Relaxed structures from a DFT study of a Ga vacancy near the interface of HfO2 on GaAs(110)

They can include metastable forms and reference structures, such as a clean host or a free molecule. Learned potentials proposed many of the starting structures, and made any amorphous part.

A periodic cell (As96Ga95H8Hf78O156, charge +2, net moment 1 μB), relaxed in HSE06:
433
Lattice="11.3358 12.0234 0 -11.3358 12.0234 0 -0.0142 0.5917 27.5038" pbc="T T T"
Ga -3.113 14.289 0.09
Ga 8.18 14.256 0.092
Ga 2.538 10.093 0.296
As -10.107 12.082 0.321
As 1.242 12.162 0.265
As -4.443 16.404 0.268
As 6.963 16.414 0.269
Ga 2.85 14.098 0.381
As 1.311 16.056 0.395
As 1.139 3.86 0.461
Ga 8.661 10.363 0.457
Ga -8.531 14.006 0.458
As 7.28 8.298 0.616
Ga -8.67 10.138 0.597
Ga -2.538 10.318 0.55
Ga -2.731 6.155 0.675
As -3.927 8.281 0.66
Ga -2.845 18.199 0.661
As 1.288 20.09 0.724
Ga 2.621 18.043 0.794
Ga 2.357 5.818 1.104
Ga 5.75 12.124 2.125
As -1.612 2.034 2.216
As 4.131 10.13 2.235
Ga -5.452 12.16 2.172
As -1.524 14.17 2.168
As 0.438 7.657 2.257
Ga -0.01 0.146 2.417
As -7.001 10.205 2.368
Ga -0.003 12.199 2.383
As -7.033 14.08 2.406
As 4.298 14.122 2.364
Ga -5.703 16.15 2.392
Ga -0.026 16.075 2.442
Ga 5.685 16.176 2.387
Ga -0.089 3.87 2.548
As 4.26 6.146 2.548
Ga -5.618 8.194 2.479
Ga 5.614 8.203 2.462
As -1.203 10.075 2.544
As 4.324 18.195 2.486
As -1.424 22.211 2.541
As -1.306 5.999 2.631
As -1.388 18.126 2.567
Ga -0.096 20.189 2.702
Ga 2.797 10.171 4.319
As -4.214 12.134 4.312
As 6.978 12.106 4.303
Ga -2.82 14.147 4.285
Ga 8.437 14.084 4.312
As 1.465 4.056 4.437
As 7.049 8.148 4.45
Ga -8.456 10.192 4.401
Ga -2.766 10.16 4.444
As -9.914 12.172 4.424
As 1.421 12.206 4.393
Ga 2.914 14.153 4.409
As -4.276 16.13 4.397
As 1.46 16.146 4.389
As 7.093 16.145 4.396
As 1.44 8.063 4.461
As -4.222 8.176 4.481
Ga 8.447 10.171 4.492
Ga -8.405 14.1 4.454
Ga -2.891 18.141 4.495
Ga 2.858 18.175 4.476
As 1.466 20.196 4.545
Ga -2.862 6.149 4.553
Ga 2.882 6.077 4.567
As -1.451 2.11 6.327
Ga 5.624 12.128 6.344
As -1.414 14.174 6.32
Ga 0.01 4.087 6.412
As 4.181 10.133 6.37
As -7.075 10.17 6.426
Ga -5.613 12.137 6.352
Ga -11.335 12.156 6.449
Ga 0.02 12.183 6.433
As 4.264 14.161 6.442
Ga -5.645 16.127 6.447
Ga 0.018 16.169 6.383
Ga 5.683 16.163 6.431
As -1.418 18.172 6.447
As -1.412 6.103 6.495
As 4.291 6.117 6.537
Ga -0.05 8.131 6.474
Ga -5.657 8.169 6.471
Ga 5.646 8.16 6.458
As -1.392 10.169 6.469
As -7.046 14.123 6.472
As 4.279 18.175 6.472
Ga 0.003 20.182 6.519
As -1.423 22.178 6.466
As 7.072 12.137 8.332
Ga -2.815 14.173 8.35
As 1.446 4.133 8.39
As 1.425 8.139 8.446
Ga -8.504 10.183 8.444
Ga 2.804 10.172 8.419
As -4.212 12.151 8.358
Ga 8.483 14.155 8.351
As -4.243 16.165 8.449
As 1.449 16.192 8.37
As 7.073 16.163 8.449
Ga -2.838 18.182 8.45
Ga -2.847 6.144 8.488
Ga 2.844 6.143 8.516
As -4.239 8.173 8.467
As 7.076 8.172 8.451
Ga -2.788 10.154 8.497
Ga 8.522 10.156 8.491
As -9.943 12.166 8.482
As 1.401 12.181 8.469
Ga -8.491 14.137 8.47
Ga 2.836 14.169 8.452
Ga 2.862 18.191 8.487
As 1.437 20.183 8.499
As -1.384 2.173 10.328
Ga -5.659 12.165 10.337
Ga 5.648 12.162 10.322
As -1.357 14.212 10.327
Ga 0.048 4.162 10.377
Ga 5.629 8.212 10.438
As 4.175 10.19 10.444
Ga -5.716 16.174 10.437
Ga 0.059 16.211 10.364
Ga 5.613 16.178 10.446
As -1.413 18.183 10.439
As -1.41 6.145 10.462
As 4.247 6.183 10.528
Ga 0.044 8.117 10.499
Ga -5.691 8.218 10.451
As -1.337 10.141 10.501
As -7.14 10.2 10.467
Ga 0.021 12.191 10.533
As -7.1 14.15 10.482
As 4.223 14.158 10.472
As 4.255 18.217 10.513
Ga 0.045 20.152 10.523
As -1.357 22.164 10.497
Ga 0.008 24.207 10.542
As -4.049 12.17 12.198
As 7.262 12.169 12.181
Ga -2.843 14.293 12.242
Ga 8.473 14.288 12.248
As 1.511 4.152 12.342
As 1.518 16.192 12.333
Ga -2.962 18.232 12.342
Ga -2.958 6.205 12.368
As 7.006 8.22 12.441
As -4.314 16.208 12.432
As 7.015 16.211 12.447
As -4.315 8.223 12.453
Ga -2.762 10.106 12.497
Ga 8.555 10.109 12.487
Ga -8.596 10.201 12.5
Ga 2.731 10.194 12.487
As 1.44 8.103 12.554
As -9.98 12.218 12.638
As 1.361 12.219 12.63
Ga -8.436 14.137 12.583
Ga 2.896 14.148 12.577
Ga 2.965 18.167 12.64
As 1.448 20.136 12.563
Ga 2.953 6.132 12.65
Ga -5.648 12.094 13.931
Ga 5.671 12.099 13.918
As -1.338 2.335 14.201
Ga -0.02 4.491 14.164
As -1.317 14.361 14.194
Ga -0.015 16.529 14.155
As -1.668 6.244 14.417
Ga -0.165 8.204 14.424
As -7.176 10.238 14.419
As 4.149 10.234 14.408
As -1.668 18.278 14.385
Ga -0.16 20.232 14.416
Ga 5.631 8.243 14.498
Ga -5.69 8.253 14.509
Ga -5.656 16.183 14.518
Ga 5.686 16.198 14.545
Ga -0.209 12.224 14.614
Ga 11.12 12.234 14.623
As -6.986 14.075 14.553
As 4.345 14.089 14.553
As 4.277 6.18 14.749
As -1.549 10.195 14.688
As 4.279 18.224 14.75
As -1.554 22.225 14.67
H -2.375 14.405 15.278
H 8.952 14.407 15.295
O 1.116 5.034 15.475
O 1.111 17.082 15.471
O -4.862 11.705 15.616
O 6.473 11.714 15.594
H -4.721 8.458 15.723
H 6.598 8.456 15.711
O -4.335 16.17 15.955
O 7.012 16.184 15.991
O 0.399 8.046 16.337
O 0.402 20.068 16.315
O 0.087 0.752 16.517
O 0.091 12.76 16.503
Hf -6.96 11.973 16.616
Hf 4.369 11.977 16.601
Hf -3.017 17.665 16.702
Hf -3 5.636 16.754
Hf 1.578 6.277 16.818
Hf 1.605 18.322 16.805
O -2.652 7.903 17.231
O -2.687 19.946 17.194
O -2.26 3.843 17.315
O -2.26 15.883 17.252
Hf -1.11 21.12 17.318
Hf -1.094 9.087 17.359
Hf -4.1 11.649 17.398
Hf 7.23 11.642 17.374
O -4.805 18.344 17.427
O -4.781 6.344 17.475
O -8.589 10.798 17.495
O 2.712 10.807 17.477
O -8.253 13.258 17.472
O -5.476 13.253 17.481
O 3.091 13.263 17.474
O 5.865 13.258 17.463
Hf -0.936 2.349 17.625
O 3.251 7.511 17.613
Hf -0.967 14.378 17.583
Hf -4.415 14.925 17.617
Hf 6.943 14.918 17.648
O 2.894 4.943 17.714
O -2.811 13.38 17.662
O 8.54 13.365 17.698
O 2.943 16.986 17.669
O 3.277 19.564 17.669
O -5.958 10.561 17.794
O 5.361 10.553 17.753
O -2.35 10.694 17.809
O 8.982 10.696 17.812
O -6.243 15.832 17.872
O 5.125 15.858 17.92
Hf 4.642 5.961 18.006
Hf 4.663 18.021 18.038
O 0.279 5.625 18.103
Hf -10.03 12.229 18.067
Hf 1.308 12.262 18.057
O 0.338 17.658 18.116
O 1.08 2.505 18.214
O 1.081 14.541 18.17
Hf 3.685 9.33 18.437
Hf -8.131 15.081 18.394
Hf 3.241 15.1 18.366
Hf -7.611 9.359 18.499
O -2.604 18 18.717
O 0.067 22.483 18.683
O -2.599 5.961 18.778
O 0.003 10.488 18.756
Hf -3.912 19.606 18.908
Hf -3.864 7.606 18.954
O -0.514 0.984 19.135
O -0.754 7.99 19.134
O -0.526 13.023 19.11
O -0.76 20.027 19.062
O 5.272 7.725 19.241
O -6.006 7.82 19.271
O -4.037 11.826 19.507
O 7.265 11.836 19.48
Hf -1.964 11.71 19.604
Hf 9.335 11.74 19.591
O -0.958 15.544 19.597
Hf -0.783 18.025 19.634
O -0.908 3.53 19.703
Hf -0.769 5.96 19.681
O -4.158 15.29 19.668
O 7.16 15.289 19.69
O 2.119 9.107 19.838
O 7.638 9.301 19.835
O -3.614 9.326 19.878
O 2.168 21.172 19.889
O -9.384 12.743 19.992
O 1.942 12.784 19.986
O 2.283 15.858 20.011
O -6.414 17.258 19.997
O 4.892 17.342 20.031
O 2.257 3.778 20.073
O -6.977 14.198 20.058
O 4.33 14.241 20.075
O 4.245 10.275 20.171
O -7.104 10.421 20.249
Hf 0.712 14.548 20.331
Hf 0.717 2.441 20.433
Hf 0.143 9.212 20.425
Hf 0.17 21.206 20.374
Hf 6.271 10.527 20.61
Hf -5.015 10.519 20.673
O -4.08 18.883 20.837
Hf -2.554 3.448 20.946
O -4.032 6.894 20.883
Hf -2.529 15.465 20.916
O -2.398 13.324 20.98
O 8.946 13.33 20.973
Hf -5.789 15.499 20.97
Hf 5.519 15.554 20.987
O 0.692 18.593 21.002
O 0.678 6.417 21.103
O -1.226 22.646 21.08
Hf 5.259 6.811 21.238
O -1.206 10.687 21.194
Hf -7.814 12.639 21.236
O -1.903 17.356 21.235
O -1.898 5.335 21.309
Hf -6.023 6.898 21.271
Hf 3.424 12.768 21.313
O 3.297 7.089 21.483
Hf 2.301 17.325 21.48
O 3.329 19.176 21.465
Hf 2.26 5.175 21.596
O 5.359 12.129 21.574
O -5.873 12.151 21.635
Hf 3.129 9.199 21.683
O -1.322 20.108 21.71
O -1.262 8.115 21.822
Hf -8.208 9.231 21.769
O 5.296 8.844 21.897
O -6.013 8.896 21.927
O 0.747 15.97 21.9
O 0.142 13.495 22.019
O 0.161 1.297 22.085
O 0.901 3.695 22.128
O -4.076 16.384 22.13
O 7.214 16.395 22.142
O 1.169 8.963 22.229
O 7.505 10.889 22.314
O -7.205 16.332 22.27
O 4.059 16.336 22.268
O 1.141 21.013 22.252
O -3.794 10.848 22.389
O 3.038 11.11 22.471
Hf -3.107 6.319 22.636
O -8.25 11.119 22.591
O -8.417 13.911 22.602
O 2.703 14.031 22.611
Hf -3.146 18.335 22.574
O -5.387 14.382 22.735
O 5.846 14.375 22.705
Hf -1.626 12.974 22.826
Hf -2.156 21.655 22.753
O -2.03 3.024 22.872
Hf -2.087 9.63 22.889
Hf 9.652 12.969 22.867
O -1.94 15.069 22.881
Hf 0.193 19.331 23.048
Hf 0.293 7.308 23.121
O -5.428 6.571 23.205
O -5.451 18.574 23.206
O 1.77 17.94 23.331
O 1.77 5.848 23.432
Hf -5.042 12.305 23.422
Hf 6.208 12.318 23.354
O -3.599 20.333 23.415
O -3.516 8.317 23.489
Hf 0.755 14.866 23.573
O -1.377 18.168 23.641
Hf 0.969 2.39 23.73
O -1.312 6.206 23.754
O 10.007 11.192 23.803
Hf 5.79 8.666 23.865
O 3.503 8.976 23.918
O -1.42 11.263 23.918
Hf -5.499 8.705 23.956
O -7.788 8.9 23.968
O -3.383 13.23 24.018
O 7.864 13.196 24.004
Hf -7.117 15.081 23.962
Hf 4.135 15.086 23.975
Hf 7.572 15.235 24.015
Hf -3.726 15.253 23.989
O -1.066 20.686 24.184
O -0.784 8.794 24.335
O 5.589 10.61 24.276
O -5.779 10.656 24.347
O 4.441 12.926 24.363
O -3.507 5.343 24.5
Hf 3.478 11.15 24.488
O -6.715 13.025 24.507
O -3.545 17.41 24.494
O -0.616 1.477 24.612
Hf -7.891 11.426 24.578
O -0.423 13.534 24.564
O -9.615 12.461 24.67
O 2.417 3.223 24.845
O 3.963 5.088 24.844
O 2.289 15.316 24.776
O 3.974 17.082 24.817
O 0.157 4.256 24.93
O 1.52 11.257 24.865
O 0.11 16.423 24.853
O -5.418 15.646 24.992
O 5.879 15.587 24.994
O 1.168 7.418 25.149
O 0.903 19.347 25.143
Hf -5.561 17.72 25.198
Hf 5.801 17.733 25.18
Hf 2.014 17.379 25.283
Hf -1.534 5.099 25.434
Hf 1.993 5.201 25.362
Hf -1.605 17.219 25.403
O 0.962 21.937 25.359
Hf -0.036 23.725 25.399
O 5.169 7.656 25.517
Hf -0.173 11.798 25.497
O -5.673 7.644 25.579
Hf 2.558 20.619 25.684
O -2.544 3.366 25.782
Hf 3.024 8.301 25.819
O -2.52 15.437 25.772
Hf -0.595 20.647 26.085
Hf -0.304 8.502 26.228
O 3.659 10.207 26.321
O -7.912 10.357 26.329
O 3.102 18.838 26.422
O -1.625 18.885 26.589
O -1.343 22.478 26.593
O -1.4 6.805 26.654
O -1.123 10.347 26.65
H 3.849 14.642 26.677
O 2.977 6.57 26.785
H -7.502 14.649 26.79
H -4.786 8.759 26.933
H 6.419 8.816 26.883
O 1.504 9.125 27.034
As -4.211 12.67 27.479
As 6.988 12.693 27.451

A periodic cell (As96Ga95H8Hf78O156, charge +1), relaxed in HSE06:
433
Lattice="11.3358 12.0234 0 -11.3358 12.0234 0 -0.0142 0.5917 27.5038" pbc="T T T"
As -4.146 12.084 0.028
Ga -3.167 14.325 0.097
Ga 8.22 14.313 0.103
As -10.082 12.115 0.309
As 1.23 12.138 0.277
As -4.46 16.424 0.266
As 6.95 16.447 0.313
As 1.357 3.989 0.446
Ga -8.472 14.027 0.43
Ga 2.831 14.06 0.421
As 1.349 16.065 0.425
Ga 8.693 10.377 0.469
As 7.325 8.323 0.638
Ga -8.673 10.142 0.571
Ga 2.604 10.154 0.588
Ga -2.837 18.193 0.62
Ga -2.772 6.227 0.658
As 1.296 20.094 0.72
Ga 2.602 6 0.848
As 1.202 8.049 0.841
As -3.681 8.512 0.847
Ga -2.196 10.675 0.818
Ga 2.649 18.053 0.784
Ga -0.362 12.03 2.134
Ga -5.455 12.187 2.132
As -1.557 14.226 2.141
As -1.521 2.144 2.197
Ga 5.839 12.197 2.183
Ga 0.026 0.196 2.406
Ga -5.59 8.252 2.424
As -7.003 10.234 2.353
As 4.287 10.228 2.356
As -7.005 14.11 2.41
As 4.29 14.122 2.399
Ga -0.023 16.092 2.43
Ga -5.668 16.18 2.395
Ga 5.664 16.18 2.403
Ga 0.053 3.974 2.478
As 4.331 6.193 2.502
Ga 5.697 8.238 2.494
As -1.386 18.145 2.548
As 4.358 18.237 2.475
As -1.381 22.253 2.548
As -1.296 6.043 2.607
Ga -0.087 20.205 2.694
As -0.226 8.252 2.779
As 1.217 12.122 4.228
Ga 2.795 10.232 4.346
As -4.222 12.183 4.304
As 7.065 12.164 4.337
Ga 8.517 14.138 4.303
Ga -2.787 14.192 4.278
As 1.498 4.073 4.438
Ga -8.45 10.198 4.387
As -9.89 12.191 4.426
Ga -8.377 14.112 4.444
Ga 2.802 14.081 4.354
As 7.081 16.133 4.41
As -4.259 16.154 4.409
As 1.458 16.151 4.379
Ga -2.827 6.088 4.535
Ga 2.893 6.089 4.479
As -4.235 8.113 4.475
As 1.468 8.104 4.535
As 7.101 8.177 4.486
Ga 8.496 10.2 4.5
Ga -2.861 18.159 4.492
Ga 2.87 18.185 4.454
As 1.474 20.202 4.542
Ga -3.029 10.167 4.815
As -1.411 2.135 6.336
Ga 5.651 12.159 6.343
As -1.406 14.191 6.324
Ga 0.042 4.108 6.415
As -7.068 10.171 6.419
As 4.198 10.17 6.382
Ga -5.619 12.148 6.378
Ga 0.034 12.208 6.39
As 4.198 14.128 6.401
Ga 5.647 16.127 6.416
Ga -5.639 16.162 6.442
Ga 0.034 16.185 6.381
As -1.396 6.11 6.497
As 4.281 6.151 6.49
Ga 0.015 8.106 6.535
Ga -5.673 8.153 6.494
Ga 5.657 8.185 6.456
As -1.339 10.159 6.514
Ga -11.306 12.172 6.452
As -7.031 14.147 6.474
As -1.4 18.184 6.454
As 4.27 18.161 6.468
Ga 0.022 20.191 6.522
As -1.391 22.195 6.481
As 7.086 12.15 8.34
Ga -2.81 14.19 8.349
Ga 8.5 14.163 8.347
As 1.473 4.145 8.392
Ga -8.491 10.184 8.447
Ga 2.827 10.191 8.431
As -4.202 12.158 8.369
Ga 2.838 14.159 8.449
As 7.057 16.149 8.432
As -4.241 16.182 8.45
As 1.457 16.188 8.371
Ga -2.849 6.128 8.478
Ga 2.873 6.152 8.505
As 1.453 8.149 8.504
As -4.238 8.163 8.475
As 7.081 8.186 8.455
Ga -2.799 10.149 8.533
Ga 8.535 10.166 8.491
As -9.921 12.173 8.488
As 1.395 12.178 8.451
Ga -8.472 14.144 8.475
Ga -2.829 18.195 8.451
Ga 2.865 18.189 8.493
As 1.45 20.185 8.505
As -1.369 2.177 10.323
Ga -5.654 12.166 10.349
Ga 5.666 12.167 10.333
As -1.356 14.215 10.327
Ga 0.064 4.164 10.373
Ga 5.646 8.219 10.448
Ga -5.702 16.18 10.444
Ga 0.064 16.214 10.362
Ga 5.617 16.171 10.441
As -1.407 18.186 10.444
As -1.41 6.137 10.455
As 4.265 6.189 10.525
Ga 0.049 8.107 10.526
Ga -5.692 8.212 10.462
As -1.329 10.136 10.513
As -7.133 10.199 10.471
As 4.189 10.198 10.457
Ga 0.022 12.194 10.525
As -7.087 14.155 10.487
As 4.226 14.153 10.468
As 4.259 18.21 10.516
Ga 0.053 20.153 10.527
As -1.346 22.167 10.5
Ga 0.021 24.209 10.544
As -4.045 12.172 12.204
As 7.276 12.169 12.192
Ga -2.836 14.293 12.249
Ga 8.489 14.286 12.246
As 1.524 4.153 12.336
As 1.522 16.184 12.327
Ga -2.956 6.193 12.365
As 7.022 8.221 12.449
As -4.306 16.206 12.441
As 7.018 16.199 12.438
Ga -2.952 18.228 12.354
As -4.308 8.215 12.455
Ga -2.764 10.106 12.504
Ga 8.57 10.11 12.495
Ga -8.598 10.198 12.503
Ga 2.732 10.195 12.491
As 1.45 8.098 12.564
As -9.976 12.218 12.643
As 1.356 12.217 12.629
Ga -8.428 14.135 12.586
Ga 2.9 14.138 12.575
Ga 2.969 18.157 12.648
As 1.452 20.129 12.566
Ga 2.969 6.129 12.652
Ga -5.648 12.092 13.934
Ga 5.679 12.091 13.927
As -1.326 2.338 14.195
Ga -0.009 4.492 14.157
As -1.317 14.364 14.198
Ga -0.006 16.524 14.152
As -1.667 6.236 14.408
Ga -0.161 8.191 14.421
As -7.171 10.229 14.412
As 4.156 10.227 14.405
As -1.666 18.266 14.402
Ga -0.157 20.221 14.421
Ga -5.691 8.238 14.509
Ga 5.642 8.241 14.504
Ga -5.644 16.179 14.533
Ga 5.687 16.179 14.536
Ga -0.214 12.233 14.63
Ga 11.121 12.235 14.636
As -6.982 14.074 14.557
As 4.345 14.074 14.551
As 4.292 6.178 14.75
As -1.54 10.193 14.679
As 4.289 18.204 14.747
As -1.542 22.22 14.676
H -2.365 14.421 15.29
H 8.964 14.421 15.289
O 1.145 5.052 15.445
O 1.151 17.084 15.437
O -4.857 11.692 15.607
O 6.472 11.689 15.602
H -4.723 8.452 15.721
H 6.605 8.458 15.719
O -4.324 16.157 15.967
O 7.009 16.16 15.971
O 0.395 8.027 16.316
O 0.4 20.054 16.313
O 0.081 0.752 16.518
O 0.082 12.765 16.513
Hf -6.97 11.955 16.62
Hf 4.366 11.952 16.613
Hf -3.016 5.629 16.744
Hf -3.014 17.648 16.734
Hf 1.567 6.268 16.827
Hf 1.574 18.293 16.823
O -2.679 7.901 17.22
O -2.677 19.933 17.212
O -2.281 3.832 17.313
Hf -1.103 9.075 17.338
O -2.281 15.852 17.309
Hf -1.101 21.105 17.331
O -4.809 6.314 17.449
Hf -4.111 11.622 17.395
Hf 7.226 11.626 17.387
O -4.807 18.337 17.439
O -8.6 10.786 17.488
O 2.733 10.78 17.479
O -8.255 13.247 17.472
O -5.479 13.232 17.473
O 3.083 13.24 17.47
O 5.859 13.235 17.465
O 3.238 7.509 17.632
Hf -0.95 14.369 17.649
Hf -4.416 14.903 17.633
Hf 6.923 14.905 17.636
O 3.241 19.533 17.639
Hf -0.947 2.352 17.652
O 2.893 4.938 17.712
O -2.805 13.347 17.707
O 8.534 13.349 17.706
O 2.898 16.96 17.709
O -5.969 10.532 17.775
O 5.366 10.534 17.773
O -2.364 10.668 17.818
O 8.974 10.673 17.814
O -6.244 15.824 17.871
O 5.095 15.825 17.882
Hf 4.636 5.959 18.017
Hf 4.637 17.984 18.032
O 0.246 5.572 18.067
Hf -10.036 12.228 18.067
Hf 1.299 12.221 18.063
O 0.25 17.593 18.06
O 1.081 2.491 18.216
O 1.08 14.504 18.209
Hf -8.131 15.07 18.398
Hf 3.208 15.066 18.39
Hf -7.633 9.321 18.481
Hf 3.699 9.321 18.474
O -2.617 5.966 18.748
O 0.057 10.442 18.679
O -2.613 17.995 18.734
O 0.058 22.476 18.677
Hf -3.915 7.582 18.939
Hf -3.913 19.609 18.922
O -0.517 0.968 19.139
O -0.714 7.965 19.07
O -0.518 12.981 19.133
O -0.704 19.992 19.058
O -6.059 7.772 19.245
O 5.274 7.771 19.232
O -4.081 11.802 19.498
O 7.257 11.809 19.491
Hf -2.01 11.723 19.6
Hf 9.329 11.729 19.593
Hf -0.786 17.983 19.642
O -0.918 3.491 19.686
Hf -0.788 5.955 19.654
O -4.185 15.259 19.671
O 7.154 15.263 19.675
O -0.919 15.502 19.673
O 2.149 9.1 19.866
O -3.661 9.287 19.89
O 7.666 9.292 19.875
O 2.154 21.129 19.87
O -9.399 12.732 19.994
O 1.938 12.725 19.992
O -6.431 17.274 19.995
O 4.905 17.279 20.005
O 2.246 3.782 20.063
O -7.001 14.193 20.059
O 4.339 14.189 20.057
O 2.251 15.794 20.053
O -7.125 10.378 20.225
O 4.205 10.382 20.217
Hf 0.719 2.44 20.444
Hf 0.158 9.184 20.38
Hf 0.719 14.455 20.435
Hf 0.163 21.211 20.373
Hf 6.276 10.502 20.65
Hf -5.058 10.495 20.665
O -4.092 6.832 20.838
O -4.088 18.86 20.823
Hf -2.561 3.419 20.939
Hf -2.559 15.433 20.93
O -2.393 13.295 20.982
O 8.94 13.299 20.981
Hf -5.812 15.502 20.981
Hf 5.524 15.502 20.979
O 0.67 18.417 21.049
O 0.663 6.399 21.065
O -1.215 10.623 21.088
O -1.218 22.648 21.082
O -1.935 5.31 21.24
O -1.933 17.327 21.223
Hf 5.259 6.829 21.25
Hf -7.844 12.636 21.256
Hf 3.493 12.638 21.254
Hf 5.259 18.853 21.278
O 3.289 7.09 21.455
O 3.288 19.113 21.454
Hf 2.264 5.186 21.581
O -5.914 12.126 21.622
O 5.427 12.13 21.618
Hf 2.272 17.203 21.563
O -1.281 8.072 21.699
Hf -8.21 9.183 21.748
Hf 3.12 9.185 21.735
O -1.278 20.092 21.68
O -6.046 8.848 21.898
O 5.286 8.851 21.881
O 0.165 1.309 22.094
O 0.904 3.712 22.134
O 0.166 13.329 22.087
O 0.903 15.733 22.115
O -4.119 16.372 22.118
O 7.213 16.376 22.13
O 1.141 8.943 22.239
O 1.142 20.961 22.232
O -7.232 16.319 22.268
O 4.108 16.316 22.263
O -3.808 10.871 22.353
O 7.517 10.853 22.353
Hf -3.163 6.28 22.591
O -8.276 11.078 22.577
O 3.079 11.076 22.583
O -8.442 13.904 22.611
O 2.899 13.908 22.604
Hf -3.159 18.295 22.575
Hf -2.144 9.603 22.749
O -5.413 14.36 22.724
O 5.929 14.36 22.732
Hf -2.135 21.619 22.739
O -2.023 3.01 22.863
Hf -1.663 12.944 22.878
Hf 9.67 12.947 22.873
O -2.022 15.034 22.858
Hf 0.191 7.273 23.074
Hf 0.201 19.286 23.055
O -5.472 6.537 23.208
O -5.462 18.556 23.175
O -3.593 8.286 23.334
O -3.582 20.301 23.34
O 1.777 5.929 23.401
Hf -5.076 12.292 23.413
Hf 6.259 12.286 23.411
O 1.783 17.937 23.38
O -1.353 6.082 23.632
O -1.348 18.098 23.613
Hf 0.964 14.453 23.74
Hf 0.958 2.42 23.753
O -1.308 11.164 23.81
O 10.029 11.163 23.797
Hf -5.522 8.668 23.947
Hf 5.824 8.667 23.901
O 3.533 8.835 23.931
O -7.79 8.841 23.959
O -3.425 13.184 24.047
O 7.909 13.177 24.048
Hf -7.117 15.083 23.981
Hf 4.234 15.085 23.983
Hf -3.743 15.225 24.008
Hf 7.591 15.223 24.018
O -1.096 8.628 24.202
O -1.078 20.64 24.179
O -5.8 10.628 24.312
O 5.533 10.616 24.317
O -3.526 5.34 24.489
O -6.74 12.999 24.503
O 4.598 12.989 24.502
O -3.526 17.365 24.473
O -0.615 1.462 24.619
Hf -7.911 11.4 24.564
Hf 3.433 11.391 24.573
O -0.602 13.488 24.614
O -9.617 12.449 24.679
O 1.736 12.434 24.66
O 3.991 5.079 24.828
O 2.428 15.262 24.84
O 4.016 17.082 24.806
O 2.418 3.244 24.851
O 0.177 4.26 24.921
O 0.187 16.273 24.897
O -5.421 15.592 25.014
O 5.927 15.584 25.041
O 0.866 7.298 25.193
Hf -5.522 17.73 25.186
Hf 5.824 17.74 25.217
O 0.883 19.316 25.167
Hf 2.011 5.271 25.305
Hf 2.035 17.293 25.282
O 0.952 21.908 25.341
Hf -1.531 5.118 25.387
O 0.968 9.86 25.374
Hf -0.011 11.69 25.401
Hf -1.521 17.127 25.368
Hf -0.034 23.703 25.398
O 5.655 7.646 25.55
O -5.56 7.655 25.608
Hf 2.56 8.543 25.619
Hf 2.543 20.578 25.669
O -2.518 3.393 25.795
O -2.531 15.422 25.783
Hf -0.617 8.622 26.101
Hf -0.604 20.605 26.079
O -7.924 10.327 26.313
O 3.378 10.286 26.341
O 3.125 18.816 26.414
O 3.052 6.82 26.491
O -1.589 6.804 26.589
O -1.602 18.817 26.564
O -1.331 22.461 26.597
O -1.232 10.489 26.675
H -7.428 14.582 26.778
H 3.877 14.596 26.771
H 6.409 8.855 26.948
H -4.376 9.285 27.02
As 7.039 12.743 27.496
